Simulation summary

O vacancy near the SiO2/4H-SiC interface on the polar basal-plane faces, 0.9 Å into the amorphous SiO2 from interface 1, the Si face, (0001), of 4H-SiC against SiO2, total charge +1, reaction: Si-H-Si → Si-Si + H on a nearby anion
functional: DFT-HSE06
remark: one path at one site in one model; not checked against measurements
forward activation energy: 2.41 eV

N dangling bond (backed by two Ga and one Al) near the interface of Si3N4 on the polar faces of Al0.25Ga0.75N, 0.9 Å into the Al0.25Ga0.75N from interface 2, the N face, (000-1), of Al0.25Ga0.75N against Si3N4, total charge 0, reaction: N• + H2 → N-H + H
functional: HISS
remark: one path at one site in one model; the released atom ends up bonded, not free; an end point may not be fully relaxed; more than one step, with one saddle converged; not checked against measurements
forward activation energy: 0.35 eV

an O vacancy near the interface of amorphous Al2O3 on amorphous InGaZn4O7, 1.3 Å into the amorphous Al2O3 from interface 2, total charge +2, reaction: H in the O vacancy + H on a nearby anion → the vacancy + H2
functional: HISS
remark: one path at one site in one model; may include a change elsewhere in the stack; the reactants have a lower arrangement; not checked against measurements
forward activation energy: 0.70 eV
ΔE = E_final − E_initial: -0.50 eV

near-interface N dangling bond back-bonded to two Si for Si3N4 on Si(001), 0.4 Å into the Si from interface 1, total charge 0, reaction: N• + H2 → N-H + H
functional: HISS
remark: one path at one site in one model; the released atom ends up bonded, not free; the reactants have a lower arrangement; not checked against measurements
forward activation energy: 0.37 eV

dangling bond on an N atom bonded to three Ga, near the Al2O3–Al0.25Ga0.75N(0001) interface, 1.0 Å into the Al0.25Ga0.75N from interface 2, the N face, (000-1), of Al0.25Ga0.75N against Al2O3, total charge +1, reaction: among the atoms of N-H + H on an anion, a step that breaks N-H and O-H and forms N-H and O-H
functional: DFT-HSE06
remark: one path at one site in one model; a more direct path may be much lower; a higher saddle may be missing; more than one step, with one saddle converged; not checked against measurements
forward activation energy: 2.23 eV
back-reaction barrier, Eb,rev: 2.23 eV

Si_3≡Si• centre near the interface of SiO2 on Si0.75Ge0.25(001) strained to Si, 0.8 Å into the Si0.75Ge0.25 from interface 2, total charge 0, reaction: Si-H + HF → Si-F + H2
functional: HISS
remark: one path at one site in one model; not checked against measurements
forward activation energy: 1.66 eV
back-reaction barrier, Eb,rev: 1.95 eV
ΔE = E_final − E_initial: -0.29 eV

oxygen vacancy near the SiO2/GaN(1-100) interface, 0.7 Å into the amorphous SiO2 from interface 1, total charge +1, reaction: H in the O vacancy → the vacancy + H on a nearby anion
functional: DFT-HSE06
remark: one path at one site in one model; not checked against measurements
forward activation energy: 1.45 eV
back-reaction barrier, Eb,rev: 0.44 eV
ΔE = E_final − E_initial: 1.01 eV

O dangling bond on a single Si near the SiO2/Si(001) interface (model 2), 3.4 Å into the amorphous SiO2 from interface 2, total charge 0, reaction: O-H → bare O + H in a nearby bond
functional: DFT-HSE06
remark: one path at one site in one model; an end point may not be fully relaxed; not checked against measurements
forward activation energy: 3.72 eV

Si•(Si₂Ge) dangling bond near the SiO2/Si0.5Ge0.5(001) interface with the Si0.5Ge0.5 held to the Si in-plane lattice, 0.8 Å into the Si0.5Ge0.5 from interface 2, total charge 0, reaction: Si• + H2 → Si-H + H
functional: DFT-HSE06
remark: one path at one site in one model; the released atom ends up bonded, not free; this method missed its lab check
forward activation energy: 1.05 eV

a Si dangling bond (backed by two Si and one O) near the interface of HfO2 on Si(001), 0.6 Å into the Si from interface 2, the lower (001) face of Si against HfO2, total charge 0, reaction: Si-H + H′2 → Si-H′ + HH′
functional: RPBE
remark: one path at one site in one model; the reactants have a lower arrangement; the same calculation in HSE06 missed its lab check
forward activation energy: 1.62 eV

an O vacancy near the interface of amorphous Al2O3 on bixbyite In2O3(001), 4.7 Å into the bixbyite In2O3 from interface 1, total charge +2, reaction: H in the O vacancy + H on a nearby anion → the vacancy + H2
functional: DFT-r2SCAN
remark: one path at one site in one model; the H2 is bound to the site; not checked against measurements
forward activation energy: 0.85 eV

oxygen vacancy near the a-SiO2/a-InGaZnO4 interface (model 2), 2.3 Å into the amorphous InGaZnO4 from interface 1, total charge 0, reaction: the O vacancy + H2 → 2 H on its cations
functional: RPBE
remark: one path at one site in one model; not checked against measurements
forward activation energy: 0.93 eV
back-reaction barrier, Eb,rev: 1.46 eV
ΔE = E_final − E_initial: -0.53 eV

near-interface Ga dangling bond backed by three N, SiO2 on the polar faces of Al0.25Ga0.75N, 0.6 Å into the Al0.25Ga0.75N from interface 1, the metal face, (0001), of Al0.25Ga0.75N against SiO2, total charge 0, reaction: Ga• + HF → Ga-F + H
functional: RPBE
remark: one path at one site in one model; the released atom ends up bonded, not free; an end point may not be fully relaxed; a doubtful saddle; no saddle lies above both ends; more than one step, with one saddle converged; not checked against measurements
forward activation energy: 0.00 eV

oxygen vacancy (V_O) close to the interface between amorphous HfO2 and amorphous InGaZnO4, 2.4 Å into the amorphous InGaZnO4 from interface 1, total charge +1, reaction: H in the O vacancy → the vacancy + H on a nearby anion
functional: DFT-HSE06
remark: one path at one site in one model; not checked against measurements
forward activation energy: 1.21 eV

O vacancy near the interface of HfO2/SiO2 on the (001) surface of Si, 2.6 Å into the amorphous SiO2 from interface 1, the upper (001) face of Si against SiO2, total charge 0, reaction: among the atoms of Si-Si + HF, a step that breaks F-H and forms Hf-O, O-Hf, Si-H and Si-F
functional: r²SCAN+rVV10
remark: one path at one site in one model; a more direct path may be much lower; the reactants have a lower arrangement; not checked against measurements
forward activation energy: 0.72 eV

an O vacancy near the interface of amorphous HfO2 on amorphous InGaZn4O7, 0.6 Å into the amorphous InGaZn4O7 from interface 1, total charge +2, reaction: H in the O vacancy + H on a nearby anion → the vacancy + H2
functional: HISS
remark: one path at one site in one model; not checked against measurements
forward activation energy: 0.84 eV